Computed values

Compound, Space group, Case, Functional, out-of-plane strain normal to (0001) [%]
trigonal NbHfLaO6, #163, (0001)-plane biaxial strain: -0.5%, DFT-r2SCAN, 0.624